Computed values

Within r²SCAN+rVV10, the etch step (*O)SiF3 + HF(g) + NH3(g) → *OH + NH3(g) + SiF4(g) (HF breaking the last Si-O back bond, with NH3 as the proton's relay; once the site has reacted with 2 HF) on α-quartz SiO2(10-10) with 7.6 vicinal silanols per nm² (1.31 nm² cell) (remark: a proton is already shared or passed in the adsorbed state) is found to have a zero-point vibrational energy (ZPVE) correction to the barrier height from the adsorbed state of -0.06 eV and a ΔZPE for co-adsorption of both molecules prior to reaction of 0.24 eV.